DFT results

Crystal	System	Theory	Remark	Result
an O vacancy with added 2 H near the interface of amorphous SiO2 on amorphous InGaZnO4	6.4 Å into the amorphous InGaZnO4 from interface 1	TASK	one site in one model; one charge is only metastable; the passivant doesn't stay bonded at the defect; includes a wider rearrangement of the stack; an unsure charge correction; its depth differs with its charge; the same calculation in HSE06 missed its lab check	Fermi level above the amorphous InGaZnO4 VBM at which charge states +4 and +3 have equal formation energy 3.53 eV
oxygen-vacancy–sulfur complex near the interface of an amorphous Al2O3 film on amorphous InGaZnO4	a-Al2O3 side of interface 2, d = 0.4 Å	TASK	one site in one model; the glass itself may hold the carrier; includes a wider rearrangement of the stack; its depth differs with its charge; the same calculation in HSE06 missed its lab check	Fermi level above the amorphous InGaZnO4 VBM at which charge states +4 and +2 have equal formation energy 0.28 eV